DFT results

r²SCAN+rVV10 gives an antiparallel bilayer of MoSe2 on WSe2 in AbA CbC stacking (sites lettered from the bottom, anions in capitals, strained to a common lattice, doped by two symmetric gates, carriers at 300 K, atoms held fixed) (remark: not checked against measurements) an electronic free energy relative to AbA BaB stacking with 3×10¹³ holes per cm² of 22.08 meV per unit cell, an electronic free energy relative to AbA BaB stacking with 1×10¹³ holes per cm² of 21.73 meV per unit cell, an electronic free energy relative to AbA BaB stacking with 0.3×10¹³ holes per cm² of 21.56 meV per unit cell, an electronic free energy relative to AbA BaB stacking with no carriers of 21.47 meV per unit cell, an electronic free energy relative to AbA BaB stacking with 0.3×10¹³ electrons per cm² of 21.47 meV per unit cell and an electronic free energy relative to AbA BaB stacking with 1×10¹³ electrons per cm² of 21.52 meV per unit cell.